We ran r²SCAN on NaNdTi2O6 [#26] (remark: 4f moments left out) and found that its net magnetic moment is 0.0 μB per atom.

We ran r2SCAN+rVV10 on brownmillerite Sr2In2O5 [Ima2] and found that its net magnetic moment is 0.0 μB per atom.

When LaS3 [#63] is calculated with r2SCAN+D4, the net magnetic moment is 0.0 μB per atom.

We ran r²SCAN on Hf2TaMn3 [#194] and found that its net magnetic moment is 0.0 μB per atom.

We ran r2SCAN+rVV10 on Ba3BiAs4 [#71] and found that its net magnetic moment is 0.0 μB per atom.

When Au2SiTeS2 [#69] is calculated with r2SCAN+rVV10, the net magnetic moment is 0.0 μB per atom.

When Ba24CuSn7O40 [#82] is calculated with r²SCAN (remark: the magnetic order is undecided), the net magnetic moment is 0.0 μB per atom.

We ran r²SCAN on CaAl2As2 [#166] and found that its net magnetic moment is 0.0 μB per atom.

We ran r²SCAN on NaSr4B3N6 [Im-3m] and found that its net magnetic moment is 0.0 μB per atom.

We ran r2SCANh on Cu3VTe4 [P-43m] and found that its net magnetic moment is 0.0 μB per atom.

When Bi8In3Nb4AsO28 [#10] is calculated with HSE, the net magnetic moment is 0.0 μB per atom.

We ran r2SCAN+rVV10 on Li3ScO3 [#148] and found that its net magnetic moment is 0.0 μB per atom.

When Nb3SeS3 [#11] is calculated with r²SCAN, the net magnetic moment is 0.0 μB per atom.

When Mg5NbRh6 [#65] is calculated with r²SCAN, the net magnetic moment is 0.0 μB per atom.

We ran r2SCAN+U on ilmenite-type MgMnO3 and found that its net magnetic moment is 0.6 μB per atom.

When CaGaP [#62] is calculated with r2SCAN+rVV10, the net magnetic moment is 0.0 μB per atom.

We ran r²SCAN on Sc3MgC4 [Immm] and found that its net magnetic moment is 0.0 μB per atom.

We ran r²SCAN on Na3VO4 [#31] and found that its net magnetic moment is 0.0 μB per atom.

We ran r²SCAN on Ta2NiSi2 [#12] and found that its net magnetic moment is 0.0 μB per atom.

When RaSn3O4 [#190] is calculated with r²SCAN, the net magnetic moment is 0.0 μB per atom.

When FeRe2O8 [C2/m] is calculated with r2SCANh, the net magnetic moment is 0.4 μB per atom.

When MnSeO3 [#14] is calculated with r2SCAN+U, the net magnetic moment is 0.0 μB per atom.

When BaSr2Ca2F10 [R-3m] is calculated with r²SCAN, the net magnetic moment is 0.0 μB per atom.

When Sm2Cu2Tl [#65] is calculated with r²SCAN (remark: 4f moments left out), the net magnetic moment is 0.0 μB per atom.